DFT results

Task: estimate the r2SCAN+rVV10 result for a (001)-oriented surface of Cu$_{8}$Pt$_{2}$Rh in C2/m (thickness t = 11.1 Å) (remark: doubtful: it includes the strain energy of another functional's geometry).
Answer: surface energy 2.33 J/m²

Q: What does DFT (PBEsol) give for a (100)-oriented surface of InLa$_{4}$Te$_{3}$ in I4/mmm (thickness t = 16.0 Å)?
A: The surface energy is 0.56 J/m².

In experiments on Ti (P63/mmc), the mean surface energy is 1.7 J/m².
Task: estimate the SevenNet-l3i5 (machine-learned potential) result for a (10$\bar{1}$1)-oriented surface of α-Ti in P6$_{3}$/mmc (thickness t = 15.4 Å).
Answer: surface energy 1.08 J/m²

Task: estimate the MS1 result for the (001) surface of Au2Ag3 in C2/m (9.1 Å film) (remark: doubtful: it includes the strain energy of another functional's geometry).
Answer: surface energy 1.07 J/m²

Q: What does r2SCAN meta-GGA give for a (100)-oriented surface of Ag$_{8}$AuPt$_{2}$ in C2/m (thickness t = 7.0 Å)?
A: The surface energy is 1.56 J/m².

Task: estimate the MACE-MPA-0 (machine-learned potential) result for a (10$\bar{1}$0)-oriented surface of Cu$_{4}$Ti$_{3}$Ge$_{2}$ in P$\bar{6}$2m (thickness t = 5.3 Å).
Answer: surface energy 1.85 J/m²

Task: estimate the HSE06 hybrid DFT result for a (100)-oriented surface of Ga$_{2}$NbTa$_{2}$ in P4/mbm (thickness t = 13.7 Å) (remark: doubtful: it includes the strain energy of another functional's geometry).
Answer: surface energy 2.94 J/m²

Q: What does r2SCAN meta-GGA give for a (100)-oriented surface of NiSc$_{3}$C$_{4}$ in Immm (thickness t = 8.5 Å)?
A: The surface energy is 2.29 J/m².

Q: What does vdW-DF-C09 give for a (0001)-oriented surface of Au$_{2}$Pt$_{7}$ in P$\bar{3}$1m (thickness t = 20.6 Å) (remark: doubtful: it includes the strain energy of another functional's geometry)?
A: The surface energy is 2.25 J/m².

Task: estimate the r2SCAN meta-GGA result for the (11-20) surface of BaIrIn2 in R3m (4.7 Å film).
Answer: surface energy 0.68 J/m²

Q: What does DFT (PBEsol) give for the (110) surface of Ir3Rh2 in I4/mmm (5.7 Å film)?
A: The surface energy is 3.13 J/m².

Task: estimate the DFT (PBEsol) result for a (10$\bar{1}$0)-oriented surface of 3R-AlAgO$_{2}$ (thickness t = 5.8 Å).
Answer: surface energy 2.41 J/m²